First-principles data

| crystal | symmetry | system | functional | formation energy [eV] |
|---|---|---|---|---|
| Hf3ZrO8 | Amm2 | neutral oxygen vacancy (site 2 of 6), vs. pure elements, 24 atoms/cell | GGA-PBEsol | 6.3 |